First-principles data

| Compound | Case | Theory | Remark | Core-level In 3d binding-energy shift (relative to its element's mean in the defect-free film) [eV] |
|---|---|---|---|---|
| amorphous oxide with a metal composition of In:Ga:Zn = 1:1:2 | In atom (neighbours O at 2.05, 2.11, 2.17, 2.25, 2.27 and 2.55 Å; nearest metal Zn at 3.14 Å; 2.74 Å from the defect) at interstitial H (charge +1; as a hydroxyl; nearest metals Zn at 2.4 Å, In at 2.6 Å, In at 2.7 Å, Zn at 2.9 Å and Zn at 3.0 Å) | r2SCAN ΔSCF | not checked against measurements; a learned potential made the glass; without the cell's charged background, about 0.2 eV higher per unit of positive charge | 0.42 |
| amorphous In-Ga-Zn oxide (In:Ga:Zn = 3:1:1) | In atom (neighbours O at 2.09, 2.11, 2.12, 2.16, 2.19 and 2.29 Å; nearest metal Zn at 3.25 Å; 2.58 Å from the defect) at interstitial H (charge +1; as a hydroxyl; nearest metals In at 2.6 Å, In at 2.6 Å, In at 2.6 Å, Ga at 2.7 Å and In at 2.8 Å) | r2SCAN ΔSCF | not checked against measurements; a learned potential made the glass; includes a lasting rearrangement of the glass; without the cell's charged background, about 0.2 eV higher per unit of positive charge | 0.05 |